S substituting for F (S_F) in PtAgF6 (R-3, rhombohedral) (1/24 substitution) was studied in r2SCAN+SOC, where its mean density of states in a window of roughly ±0.4 eV centred on EF equals 0.609 states/eV per atom.

The (100) surface of CsLi2Sb (Pmmn, orthorhombic) (9.5 Å thick film) was studied in HSE, where its ionization energy equals 3.62 eV.

Within r²SCAN, Zr substituting for Y (Zr_Y) in Y3Al5O12 garnet (1/12 substitution) is found to have a total magnetization of the cell of 1 μB and a maximum local spin moment of 0.459 μB.

K substituting for Sr (K_Sr) in SrBi2O4 (C2/m, monoclinic) (1/4 substitution) was studied in LDA (remark: doubtful: it includes the strain energy of another functional's geometry), where its energy of substitution equals 4.74 eV.